crystal  symmetry  case  method  solution energy of Mn [eV]  manganese solution energy E_sol at saturation [eV]  ΔV_rel(Mn) [Å^3]
Zr₄N  Cmce  dilute solid solution of manganese  r2SCAN  0.91  1.16  -5.9
Hf₅Si₄  P4₁2₁2  dilute solid solution of manganese  PBEsol  0.46  0.79  -10.6